With r2SCAN + T-matrix and Boltzmann transport, we obtain for interstitial Mg in wurtzite AlN (P63mc) (neutral, averaged over directions) (remark: this method missed its lab check) a defect density required to reduce the lattice thermal conductivity by 10% at 300 K of 2.9e+18 per cm³ and a defect density required to reduce the lattice thermal conductivity by 50% at 300 K of 4.2e+19 per cm³.